Task: estimate the rev-vdW-DF2 result for CH3NCH on Co(0001).
Answer: net Bader charge of the adsorbate -0.53 e, work function shift on adsorption at 1 adsorbate per 0.85 nm² -0.86 eV and largest harmonic frequency of the adsorbed species 3010 cm^-1

Task: estimate the r2SCAN+rVV10 result for HfCl4 adsorbate on a fluorinated anatase TiO2(101) slab with 5.2 nm⁻² terminal F and 5.2 nm⁻² bridging F (molecular adsorption, coverage 0.86 nm⁻²).
Answer: net Bader charge of the adsorbate 0.03 e and vacuum energy level shift on adsorption 0.62 eV

Task: estimate the rev-vdW-DF2 result for atomic Cl adsorbed on Co/Si-terminated CoSi(100) precovered with 20.5 Co per nm² (1.17 nm² of surface per periodic cell).
Answer: net Bader charge of the adsorbate -0.50 e, change in surface work function after adsorption 0.15 eV and largest harmonic frequency of the adsorbed species 262 cm^-1

Task: estimate the rev-vdW-DF2 result for NH2NH(ads) on F-precovered Rh(111) with an F areal density of 11.9 × 10^14 cm⁻² (1.01 nm² of surface per periodic cell).
Answer: net Bader charge of the adsorbate 0.76 e, change in surface work function after adsorption -1.62 eV and largest harmonic frequency of the adsorbed species 3379 cm^-1

Q: What does rev-vdW-DF2 give for CCHCHCHC on Ir(211)?
A: The net Bader charge of the adsorbate is -0.69 e, the work function shift on adsorption at 1 adsorbate per 1.09 nm² is -0.61 eV and the largest harmonic frequency of the adsorbed species is 3082 cm^-1.

Task: estimate the r2SCAN+rVV10 result for AlMe2(OiPr) adsorbed on hydroxylated monoclinic HfO2(-111), with 2.3 terminal OH and 2.3 bridging OH per nm² (molecular adsorption, coverage 0.76 nm⁻²).
Answer: net Bader charge of the adsorbate 0.20 e and vacuum energy level shift on adsorption -0.04 eV

Q: What does r2SCAN+rVV10 give for HfCp2Cl2 adsorbed on Ru(0001), with a full layer of H in fcc hollows (molecular adsorption, coverage 0.99 nm⁻²)?
A: The net Bader charge of the adsorbate is -0.02 e and the Φ(with adsorbate) − Φ(without adsorbate) is 0.06 eV.

Task: estimate the r2SCAN+rVV10 result for CF2 on the Si(100)-(2×1):Cl surface, one Cl on every dimer atom (molecular adsorption, coverage 0.85 nm⁻²) (remark: at best metastable, as a reacted form is lower in r2SCAN+rVV10).
Answer: net Bader charge of the adsorbate -0.01 e and vacuum energy level shift on adsorption 0.01 eV

Task: estimate the rev-vdW-DF2 result for SiCl2SiCl3 adsorbed on Ni/Si-terminated NiSi(111) precovered with 2.6 Si per nm² (1.16 nm² cell).
Answer: net Bader charge of the adsorbate -0.17 e, change in surface work function after adsorption 0.22 eV and largest harmonic frequency of the adsorbed species 578 cm^-1

Q: What does rev-vdW-DF2 give for atomic Si adsorbed on Si-terminated tetragonal WSi2(112)?
A: The net Bader charge of the adsorbate is 0.02 e, the work function shift on adsorption at 1 adsorbate per 1.24 nm² is 0.03 eV and the largest harmonic frequency of the adsorbed species is 239 cm^-1.

Task: estimate the r2SCAN+rVV10 result for TiF4 on an initially clean (110) surface of NiAl (molecular adsorption, coverage 1.08 nm⁻²).
Answer: net Bader charge of the adsorbate -1.18 e and Φ(with adsorbate) − Φ(without adsorbate) 0.12 eV

Q: What does r2SCAN+rVV10 give for atomic H adsorbed on bare Cu(110) (coverage 0.93 per nm²)?
A: The net Bader charge of the adsorbate is -0.30 e, the Φ(with adsorbate) − Φ(without adsorbate) is 0.07 eV and the absolute Hirshfeld spin moment of the adsorbate is 0.00 Bohr magnetons.

Q: What does rev-vdW-DF2 give for MoCl5 adsorbed on Si-terminated tetragonal MoSi2(112) precovered with 19.4 Mo per nm² (1.24 nm² cell) (remark: the surface itself rearranges; the layer rearranges into a lower form than its reference; an adsorbed state may be short-lived; it may split as it lands)?
A: The net Bader charge of the adsorbate is -1.94 e, the change in surface work function after adsorption is 0.95 eV and the largest harmonic frequency of the adsorbed species is 350 cm^-1.

Task: estimate the r2SCAN+rVV10 result for SiH2(NHtBu)2 adsorbed on α-cristobalite SiO2(101) with 2.4 OSiMe3 and 2.4 OH per nm² (coverage 0.61 per nm², intact) (remark: distant slab atoms move, so it may depend on the cell's size; one of several forms of this termination).
Answer: net Bader charge of the adsorbate 0.02 e and vacuum energy level shift on adsorption -0.08 eV

Q: What does rev-vdW-DF2 give for MoI2(ads) on β-Mo2N(001) (Mo/N-term.) (remark: the program warned about an electronic state)?
A: The net Bader charge of the adsorbate is -0.32 e, the work function shift on adsorption at 1 adsorbate per 1.08 nm² is 0.09 eV and the largest harmonic frequency of the adsorbed species is 242 cm^-1.

Q: What does rev-vdW-DF2 give for atomic P adsorbed on Ni-terminated δ-Ni2Si(100) (axes b < a < c) (remark: the surface itself rearranges)?
A: The net Bader charge of the adsorbate is -0.46 e, the work function shift on adsorption at 1 adsorbate per 1.05 nm² is 0.09 eV and the largest harmonic frequency of the adsorbed species is 316 cm^-1.

Q: What does r2SCAN+rVV10 give for benzotriazole adsorbed on bare CoSi2(111), ending in a Si-Co-Si trilayer (coverage 0.91 per nm², intact)?
A: The net Bader charge of the adsorbate is -0.33 e and the Φ(with adsorbate) − Φ(without adsorbate) is -1.89 eV.

Task: estimate the rev-vdW-DF2 result for SiH3SiH2 on Mo(321) (remark: an adsorbate has partly split; some starts fell apart, so it may be short-lived).
Answer: net Bader charge of the adsorbate -0.91 e, work function shift on adsorption at 1 adsorbate per 1.11 nm² 0.08 eV and largest harmonic frequency of the adsorbed species 2113 cm^-1

Q: What does r2SCAN+rVV10 give for imidazole adsorbed on TiN(111), with a full layer of NH in the places of the next N (molecular adsorption, coverage 1.08 nm⁻²) (remark: an idealized termination)?
A: The net Bader charge of the adsorbate is -0.03 e and the Φ(with adsorbate) − Φ(without adsorbate) is 1.33 eV.

Q: What does rev-vdW-DF2 give for CH3C(CH2)(CH3)N surface species on a Mo3Si(110) slab with silicon termination?
A: The net Bader charge of the adsorbate is -1.74 e, the work function shift on adsorption at 1 adsorbate per 1.35 nm² is -0.44 eV and the largest harmonic frequency of the adsorbed species is 3015 cm^-1.

Q: What does r2SCAN+rVV10 give for AlMe2(OiPr) adsorbed on β-Si3N4(0001) with 6.0 F and 6.0 NH per nm² (molecular adsorption, coverage 0.67 nm⁻²) (remark: at best metastable, as a reacted form is lower in r2SCAN+rVV10)?
A: The net Bader charge of the adsorbate is 0.06 e and the vacuum energy level shift on adsorption is 0.12 eV.

Task: estimate the r2SCAN+rVV10 result for CF3COOH adsorbate on a fluorinated α-Al2O3(0001) slab, 15.3 bridging F atoms/nm² (molecular adsorption, coverage 0.73 nm⁻²).
Answer: net Bader charge of the adsorbate 0.00 e and vacuum energy level shift on adsorption 0.14 eV

Task: estimate the r2SCAN+rVV10 result for N2 on a suspended single layer of MoS2 (molecular adsorption, coverage 0.72 nm⁻²).
Answer: net Bader charge of the adsorbate -0.01 e and vacuum energy level shift on adsorption -0.01 eV

Q: What does r2SCAN+rVV10 give for N2H4 adsorbate on a bare β-Ga2O3(010) slab (molecular adsorption, coverage 0.73 nm⁻²) (remark: the surface is metastable, as it has a lower form)?
A: The net Bader charge of the adsorbate is 0.22 e and the vacuum energy level shift on adsorption is -1.18 eV.